DFT results

Within PBEsol+DMFT, CoNiSi (Pnma) is found to have a largest lasting moment of a d shell in the paramagnet of 0.269 μB and a largest instantaneous moment of a d shell of 1.383 μB.